Formula & System & Method & Remark & Result \\
\hline
SiO$_2$(101) (α-cristobalite, 4.9 single Si-OH/nm²) & ordered monolayer of the aminosilane C6H17NSi (O-H* + R-SiMe2(NMe2) → O-SiMe2R* + HNMe2, R = ethyl), 2.45 molecules per square nanometre, with 2 in the computational cell & BEEF-vdW on rev-vdW-DF2 geometries & this kind of calculation missed its lab check; such changes were mostly too negative & ΔΦ (vacuum level shift, no band bending) -0.81 eV \\
amorphous InGaZnO$_4$ with a surface OH concentration of 6.9 per nm² & reaction O-H* + AlMe3 → O-AlMe2* + CH4 (first ligand exchange), in-plane supercell area 1.16 nm² & transition-state theory on r2SCAN+rVV10 & this method missed its lab check on barriers; one patch of a glass that a learned potential made & common logarithm of the rate constant in s⁻¹ for the adsorbed reactant to cross the barrier at 100 °C 7.6; common logarithm of the rate constant in s⁻¹ for the adsorbed reactant to cross the barrier at 200 °C 8.6; common logarithm of the rate constant in s⁻¹ for the adsorbed reactant to cross the barrier at 300 °C 9.3; common logarithm of the rate constant in s⁻¹ for the adsorbed reactant to cross the barrier at 400 °C 9.8 \\